Compound; Symmetry; System; Theory; Remark; Result
bare Ta(110) surface; -; band of the C-H stretch of CH bonded to two C and Ru (5 modes per cell) at the reacting site after the step RuCp2 → Ru(C5H5)* + C5H5*, cell area 1.2 nm²; r2SCAN+rVV10; "not checked against measurements; the product may have lower forms"; IIR per cell (E ⊥ surface) 2.2 km/mol
bare Ir(111) surface; -; band of the antisymmetric N-H stretch of NH2 bonded to two Ir (2 modes per cell) at the reacting site after the step N2H4 → NH2* + NH2* (N2H4 dissociates at its N-N bond), cell area 1.0 nm²; r2SCAN+rVV10; "not checked against measurements; the product may have lower forms"; IIR per cell (E ⊥ surface) 0.0 km/mol
bare tetragonal SrTiO3(001), SrO-ended; -; ordered monolayer of the sulfonic acid C18H38O3S (R-SO3H → RSO3* + H*, R = octadecyl, H* on a surface anion), coverage 2.2 molecules nm⁻², 2 per surface cell; rev-vdW-DF2; this kind of calculation missed its lab check; ML thickness (top atom of uncoated substrate to top atom of film, leaving out H) 12.1 angstrom
otherwise H-covered diamond(001)-2×1; -; "reaction SiH2(g) → SiH2* (addition to dangling bonds; one Si atom bonds to the bare site) at a bare C atom, H on an adjacent C, 1.01 nm² surface cell"; ωB97M-V//r2SCAN+rVV10 with a CCSD(T) cluster correction; "not checked against measurements; a structure isn't fully relaxed"; energy change on going from the separated reactants to the product -2.95 eV
α-cristobalite SiO2(101) with 4.9 single silanols per nm²; -; "band of the Hf-C stretch of CH3 bonded to Hf (mixed with the torsion of OH bonded to Si; one mode per cell) at the reacting site after the step O-H* + Hf(MeCp)2Me(OMe) → O-Hf(MeCp)2Me* + MeOH, 1.6 nm² cell"; PBEsol; the product may have lower forms; mean internuclear distance r of the bonds taking part in the stretch 2.266 angstrom
the aqueous oxidation of the Si-Si bond of SiH(SiH3)F-SiH3 (a cluster model of silicon) by H2O2 with NH3; -; 3 further explicit waters, etchant at 1 mol/L, its parts already together, multistep oxidation; PBE0-D3(BJ)/SMD//B3LYP-D4; this method missed its lab check; "ΔG of the reactant complex vs. separated reactants (25 °C) 22.0 kJ/mol; Gibbs free energy of the intermediate (adduct) relative to the separated reactants at 25 °C 8.0 kJ/mol; Gibbs free energy of TS2 (Si–O bond formation, Si–Si and O–O bond cleavage, 2 H transfers) relative to the separated reactants at 25 °C 29.5 kJ/mol; free energy of the product complex with respect to the isolated reactants at 25 °C -491.7 kJ/mol"
diamond cubic Si; Fd-3m; Al on Si's site next to interstitial Ni, charge -1, atom: Si with 3 Si at 2.34 to 2.38 Å, 1 Ni at 2.37 Å and 1 Al at 2.48 Å, 2.4 Å from the defect; PBEsol ΔSCF on r2SCAN geometries; "such values missed their lab check; one k-point can split like atoms by about 0.3 eV; the frozen core may make Si's shifts 10 to 20% too large"; Si 2p core-level shift (CLS) referenced to the ideal bulk crystal -0.67 eV
4H-SiC; P63mc; B on C's site next to Sc on Si's site, 4H polytype, charge -1, spin 1/2, on the hexagonal site of C and the quasi-cubic site of Si, about Cs symmetry, nucleus: Si with 3 C at 1.88 to 1.89 Å and 1 B at 1.91 Å, 1.91 Å from the atom with the most spin; PBEsol on HSE06 geometries; -; net unpaired spin inside the atomic Voronoi polyhedron 0.025 electrons